Computed values

Q: What does LAK give for HfGeO4 (space group Cmmm) (+2% biaxial strain in the (001) plane, other dimensions held)?
A: The hole mass (harmonic mean over directions) is 1.806 m_e, the energy relative to the unstrained cell is 10.67 meV/atom and the mean in-plane stress, positive in tension is 8.851 GPa.

Q: What does PET-OMAD-S (machine-learned potential) give for rhombohedral GeHfCSn (space group No. 160)?
A: The energy of formation is 0.40 eV/atom.

Q: What does SevenNet-l3i5 (machine-learned potential) give for rhombohedral GaIn$_{3}$P$_{2}$Sb$_{2}$ (space group No. 160)?
A: The elastic constant C44 is 17.05 GPa, the Poisson's ratio (Hill average) is 0.307, the Vickers hardness (empirical estimate) is 2.786 GPa, the longitudinal speed of sound in a polycrystal is 3.634 km/s, the transverse speed of sound in a polycrystal is 1.919 km/s and the elastic Debye temperature is 206.0 K.

Task: estimate the PBE result for orthorhombic Co$_{2}$V$_{4}$Si$_{5}$ (space group No. 72).
Answer: net moment 0.07 μB/atom